First-principles data

- VMoS4 in P-1: PBE near-Fermi-level density of states (DOS, window half-width ≈ 0.4 eV) 0.542 states/eV per atom
- phi-AgIn₂: PBE (remark: doubtful) near-Fermi-level density of states (DOS, window half-width ≈ 0.4 eV) 0.418 states/eV per atom
- PtNiCuAl₃ in I4/mmm, neutral vacant Cu site (Va(Cu)), 24-atom cell: PBEsol near-Fermi-level density of states (DOS, window half-width ≈ 0.4 eV) 0.303 states/eV per atom
- WTiGe2 in Pmm2, Ga substituting for Ge (next to 6 Ge, 2 Ti and 4 W), 25% Ga: PBEsol near-Fermi-level density of states (DOS, window half-width ≈ 0.4 eV) 0.522 states/eV per atom
- Mg₂PbP₂ in P4̄m2: r²SCAN near-Fermi-level density of states (DOS, window half-width ≈ 0.4 eV) 0.323 states/eV per atom
- Ti2AlC MAX phase in P63/mmc, Ta substituting for Ti, 1 in 16: PBE near-Fermi-level density of states (DOS, window half-width ≈ 0.4 eV) 0.382 states/eV per atom
- TiNbRu₂ in Fm3̄m: LDA near-Fermi-level density of states (DOS, window half-width ≈ 0.4 eV) 0.871 states/eV per atom
- CuSi₂P₃ in P3m1: PBE+D3 near-Fermi-level density of states (DOS, window half-width ≈ 0.4 eV) 0.372 states/eV per atom
- ThCu₂Si₂ in I4/mmm: r²SCAN near-Fermi-level density of states (DOS, window half-width ≈ 0.4 eV) 0.266 states/eV per atom
- PtCuSn₂ in P6̄m2, neutral vacant Cu site (Va(Cu)), 32-atom cell: PBE near-Fermi-level density of states (DOS, window half-width ≈ 0.4 eV) 0.391 states/eV per atom
- CoRh₂Ir in Pmm2: PBE near-Fermi-level density of states (DOS, window half-width ≈ 0.4 eV) 1.318 states/eV per atom, spin polarization around the Fermi energy -2.82 %, largest single-site spin moment (m_max) 1.941 μB, ΔE_mix vs. Pmm2 Co₃Ir and Pmm2 Rh₃Ir -1.611 meV atom⁻¹
- Ag: PBE+rVV10L near-Fermi-level density of states (DOS, window half-width ≈ 0.4 eV) 0.315 states/eV per atom